Simulation summary

r2SCAN on r2SCAN+rVV10 geometries run on fluorinated monoclinic HfO2(001), with 7.6 bridging F per nm², O atom (bonded to Mo, and to Hf of the surface) of intact adsorbed MoO2Cl2, coverage 0.95 per nm² (remark: one of several forms of this termination; the surface is metastable, as it has a lower form; partly dissociated, with a bond stretched by over 18%) finished: Bader effective charge of oxygen in the ground state = -0.95 e, Q_Bader of O (final state, incl. core-hole charge) = -0.64 e, core-hole-induced increase in the adsorbate's Bader electron count (overestimates CT) = 0.27
r2SCAN on r2SCAN+rVV10 geometries run on α-cristobalite SiO2(101) with 4.9 single silanols per nm², surface O atom (bonded to Si, and to Sn of the adsorbate; 0.1 Å above the adsorbate-free surface's top heavy atom) beside the adsorbed product of the step O-H* + Sn(NMe2)4 → O-Sn(NMe2)3* + HNMe2, coverage 0.61 per nm² (remark: the product may have lower forms) finished: Bader effective charge of oxygen in the ground state = -1.46 e, Q_Bader of O (final state, incl. core-hole charge) = -0.83 e
r2SCAN meta-GGA run on sapphire (aluminium oxide), N_O-C_Al complex, net charge 0 e finished: average partial charge from Bader analysis of 2 oxygen atoms 1.8 Å away from the defect center = -1.40 e, Al Bader charge (one atom, 2.3 Å from the defect center) = 2.50 e, average partial charge from Bader analysis of 2 aluminum atoms 2.5 Å away from the defect center = 2.50 e, average partial charge from Bader analysis of 2 oxygen atoms 2.6 Å away from the defect center = -1.67 e, average partial charge from Bader analysis of 2 oxygen atoms 2.7 Å away from the defect center = -1.64 e, O Bader charge (one atom, 2.8 Å from the defect center) = -1.68 e